Computed values

PuGe in Pnma, (100) in-plane biaxial strain of +1.5% | hybrid DFT (HSE06) | theoretical bandgap energy: 0.00 eV
BaAg$_2$SiTe$_3$Se in Cmm2 | DFT (LDA) (remark: doubtful: the gap is so narrow that the bands may be crossed or inverted) | theoretical bandgap energy: 0.08 eV
HfAuCuIn in F$\bar{4}$3m | WC | theoretical bandgap energy: 0.00 eV
CsTaI$_6$ in C2/m | r2SCAN+rVV10 | theoretical bandgap energy: 1.32 eV
Pd$_2$Si in P6$_3$/mmc | WC | theoretical bandgap energy: 0.00 eV [experiment: Pd2Si (P-62m): band gap 0 eV (a metal, no gap)]
InSnPS$_6$ in R3, lattice parameters set to BiSnPS$_6$ values | PBEsol+D3(BJ) | theoretical bandgap energy: 0.35 eV
BeZn$_3$Se$_4$ in P$\bar{4}$3m, uniaxial strain ∥ [001]: +3% | DD-r2SCANH | theoretical bandgap energy: 3.26 eV
HgS in R3m | DFT-PBEsol | theoretical bandgap energy: 0.00 eV [experiment: HgS (P3121): band gap 2.1 eV (red form)]